First-principles data

According to PET-OMat-S (machine-learned potential), ordered HgSe$_{0.75}$Te$_{0.25}$ [Pmm2, orthorhombic] has a bulk modulus K of 40 GPa. At the HISS+SOC level, AlWNbTi [P4mm, tetragonal] shows a near-Fermi-level density of states (DOS, window half-width ≈ 0.2 eV) of 0.299 states/eV per atom and a ⟨v$_{F}$⟩ of 3.909 10⁵ m/s. At the DFT-r2SCAN level, ordered PbCdS$_{1.5}$Se$_{0.5}$ [R-3m, rhombohedral] shows a frequency of the lowest Γ-point optical mode (negative values denote imaginary frequencies) of 44.78 cm^-1. According to MACE-MPA-0 (machine-learned potential), GaAuTi [F-43m, cubic] (-2.4% equibiaxial strain in (001)) has a strain-induced change in total energy of 3.984 meV per atom and an average in-plane stress (σ$_{xx}$ + σ$_{yy}$)/2 (tensile > 0) of -1.301 GPa. According to DFT-HSE06, MgBeGe$_{2}$As$_{4}$ [I-42m, tetragonal] has a formation enthalpy of -0.26 eV/atom. At the PET-MAD-S 1.6 (machine-learned potential) level, Pb$_{2}$CuAs$_{3}$ [Cc, monoclinic] (-1.5% equibiaxial strain in (010)) (remark: without LO-TO splitting) shows a highest Γ-point phonon frequency of 248 cm^-1. According to HLE17, TiGeO$_{4}$ [I-4m2, tetragonal] has a theoretical band gap E$_{g}$ of 2.36 eV. At the DFT (LDA) level, Ge$_{3}$Se$_{4}$O$_{2}$ [P1, triclinic] (+1.2% equibiaxial strain in (010)) shows a strain-induced change in total energy of 1.468 meV per atom and an average in-plane stress (σ$_{xx}$ + σ$_{yy}$)/2 (tensile > 0) of 0.874 GPa. At the DFT-r2SCAN level, Ti4InC2P [P-6m2] shows an intrinsic resistivity at 300 K of 22.7 μΩ-cm. According to r2SCAN+rVV10, ordered Sn$_{0.25}$Ge$_{0.75}$S [Pm, monoclinic] (-2.4% equibiaxial strain in (001)) (remark: without LO-TO splitting) has a highest Γ-point phonon frequency of 326 cm^-1. At the DFT-r2SCAN level, AuLa$_{2}$LiO$_{2}$Te$_{2}$ [P-4m2, tetragonal] (-0.75% equibiaxial strain in (001)) shows a strain-induced change in total energy of 0.950 meV per atom and an average in-plane stress (σ$_{xx}$ + σ$_{yy}$)/2 (tensile > 0) of -0.939 GPa. According to DFT-r2SCAN, AlLaSeS [Pm, monoclinic] has an ε(0) of 28.4. At the DFT-r2SCAN level, ZnAg$_{2}$Ca$_{3}$ [P2/m, monoclinic] shows a volume of 24.8 Å3/atom. At the DFT-r2SCAN level, ScAgFr$_{2}$Br$_{2}$Cl$_{4}$ [I4/mmm, tetragonal] shows a theoretical band gap E$_{g}$ of 3.39 eV. According to DFT-PBEsol, RhBaO$_{2}$ [Cmcm, orthorhombic] has a volume of 16.4 Å3/atom. According to HISS, Hg$_{3}$S$_{2}$Se [Imm2, orthorhombic] has a theoretical band gap E$_{g}$ of 0.55 eV.